Computed values

Task: estimate the r2SCAN on r2SCAN+rVV10 geometries result for a Cl atom (bonded to Hf; one of 4 alike) of intact adsorbed HfCl4 on amorphous Si3N4 with 4.3 NH2 and 4.3 NH per nm² (coverage 0.86 per nm²) (remark: one small patch, and a learned potential made the glass; the surface is metastable, as it has a lower form).
Answer: ground-state Bader charge of Cl -0.68 e, q_Bader(Cl) with the core hole (hole charge included) 0.03 e, increase in the adsorbate's Bader electron population with the core hole (an overestimate of the charge transfer) 0.15 and highest minus lowest initial-state Cl 2p3/2 core-level shift (CLS) among like atoms 0.18 eV

Task: estimate the DFT-r2SCAN result for Ag-doped Σ13 (431)[-111] symmetric tilt grain boundary in bcc Mo (most compressed Mo substitutional site, solute coverage 1/1.01 nm⁻²) (remark: this method missed its lab check).
Answer: E_seg vs. substitutional solute in bulk Mo (E_seg < 0: segregation favored) -0.53 eV

Task: estimate the r2SCAN+rVV10 result for wurtzite Al0.75Sc0.25N with Mg on 2.08% of the cation sites and O on 2.08% of the anion sites (stress-free, one quasi-random Al35Sc12MgN47O cell, uniform polarization reversal through the layered hexagonal structure).
Answer: transition-state volume per cation 21.46 Å3, transition-state c/a ratio 1.298 and computed energy band gap (at the transition state) 2.28 eV

Task: estimate the DFT-HSE06 result for a vacancy on the hafnium sublattice in zircon-type HfSiO4 (spin-polarized, total moment 1 μB at charge state +1 and 0 μB at charge state 0).
Answer: transition level ε(+1/0) measured from the VBM 0.97 eV and transition level ε(+1/0) measured down from the CBM 6.27 eV

Task: estimate the DFT-r2SCAN result for Sb on Si's site next to interstitial H in diamond cubic Si (space group Fd-3m) (net spin 0 μB at charge +2 and 1 μB at charge +1) (remark: one charge is never the lowest (negative U); the pair isn't bound at some charges; from an extrapolated curve; such barriers missed their lab check, and real ones can be far lower).
Answer: ΔEb for electron capture, q = +2 (classical, from potential energy curves along the configuration coordinate) 0.63 eV

Task: estimate the DFT-PBEsol result for rutile-phase TiO2 containing 4 In in place of Ti and 2 vacant O sites per 8 formula units (lowest arrangement found, stress-free, space group Imma, the ideal rutile cell's axes a ≤ b) (remark: the same calculation in r2SCAN+rVV10 missed its lab check; the rutile cell is probably only metastable; undoped rutile TiO2 comes out much too soft).
Answer: frequency of the soft mode polarized along a 147 cm^-1, frequency of the soft mode polarized along b 147 cm^-1, wavenumber of the soft transverse optical phonon polarised along c 86 cm^-1, soft-mode fraction of the ionic dielectric tensor component ε_ion,aa 0.17, relative contribution of the soft mode to the lattice dielectric constant along b 0.17 and ratio of the soft-mode dielectric strength to the ionic permittivity along c 0.21

Q: What does rev-vdW-DF2 give for N2 adsorbed on Mo/N-terminated β-Mo2N(001)?
A: The change in zero-point energy upon adsorption is 0.06 eV, the sum of net atomic Bader charges over the adsorbate is -1.32 e, the Δφ on adsorption at 1.08 nm² per adsorbate is 0.29 eV and the harmonic ν_max of the adsorbate is 1045 cm^-1.

Q: What does r2SCAN+rVV10 give for a single Ru adatom on Ru(0001) at an N coverage of 0.25 ML (remark: not checked against measurements; functionals disagree on its spin; the slab's magnetism may be an artefact; the added element's arrangement is assumed)?
A: The Ed (hopping, easiest direction) is 0.256 eV.